Calculated properties

| Formula | Symmetry | observed | Theory | Result |
|---|---|---|---|---|
| Ag2BeSiTe4 | I-4 | - | r2SCAN+rVV10 | shear modulus of elasticity 20 GPa; Young's modulus (Y) 52 GPa |
| trigonal Nb6V3O11 | P-3m1 | - | r2SCAN+U, with HSE06's ε∞ | εs 15.7 |
| cinnabar (HgS) | P3221 | band gap 2.1 eV (red HgS) | HSE06 | calculated smallest direct gap 2.26 eV |
| cubic CaAuSn | F-43m | - | r²SCAN | transparency bandwidth above the lowest plasmon energy 0.00 eV; width of the photon-energy interval showing hyperbolic behaviour 0.00 eV; C* 9; CIE 1976 lightness (L*) 70; color coordinate a* -2; CIE b* -9 |